r²SCAN run on K2Li3F5 [Amm2] finished: minimum Li–F interatomic distance = 1.81 Å, minimum K–F interatomic distance = 2.64 Å
r²SCAN run on ZrInSr₂S₅ [Cmc2₁] finished: Vzz(In) = 14.5 ×10²¹ V/m², electric field gradient asymmetry η at the indium nucleus = 0.68, size of the In NMR quadrupolar coupling CQ = 270 MHz, frequency of the uppermost In NQR line = 43.3 MHz, Vzz(Zr) = -6.05 ×10²¹ V/m², electric field gradient asymmetry η at the zirconium nucleus = 0.64
r²SCAN+rVV10 run on HgI₂Cl [P1] finished: valence-band separation Ev1 − Ev2 = 0.10 eV
r²SCAN run on Fe₄NbHf₃ [P4/mmm] finished: bulk modulus K = 163 GPa
r²SCAN+rVV10 run on AuAc₄S₇ [C2/m] finished: E_f = -2.11 eV atom⁻¹
r²SCAN run on MoIn₂TeO₈ [Cmmm] finished: DOS at the Fermi level (SOC included) = 0.04 per eV per atom
r²SCAN run on ZnPt₂Mn [I4/mmm] finished: bulk resistivity times mean free path along the axis where the product is largest = 27.8 ×10⁻¹⁶ Ω m²
r²SCAN+rVV10 run on AuCl [I41/amd] finished: bulk modulus K = 24 GPa
r²SCAN run on Sc4PSe3 [Cmmm] finished: Sc 3d electron count per atom (filled states) = 1.9, DOS-weighted average of E − EF over occupied Sc 3d states = -3.28 eV, P 3p electron count per atom (filled states) = 4.1, DOS-weighted average of E − EF over occupied P 3p states = -3.80 eV, Se 4p electron count per atom (filled states) = 4.8, DOS-weighted average of E − EF over occupied Se 4p states = -4.95 eV
r²SCAN run on Y2Ni4IrAs3 [P-4m2] finished: DOS at the Fermi level (SOC included) = 0.79 per eV per atom
r²SCAN run on Ni6SnSb [Pmm2] finished: average volume per atom = 12.5 Å³/atom
r²SCAN run on Ti2Pd2GaBi [I-42d] finished: electron effective mass = 1.00 m0